Simulation summary

According to DFT (r2SCAN), HfNiPd (space group I4mm) has a hafnium electric field gradient (V<sub>zz</sub>) of 3.60 ×10²¹ V/m², a quadrupole asymmetry parameter for hafnium of 0.00, an absolute value of eQV_zz/h at the hafnium nucleus of 293 MHz, a highest Hf NQR frequency of 62.8 MHz, a nickel electric field gradient (V<sub>zz</sub>) of -5.74 ×10²¹ V/m² and a quadrupole asymmetry parameter for nickel of 0.00.